Calculated properties

YRhBC in P4/nmm was studied in HSE06, where its K0 equals 179 GPa.
SrAg2GaGe in Imm2 was studied in HSE06, where its ΔEf equals -0.32 eV/atom.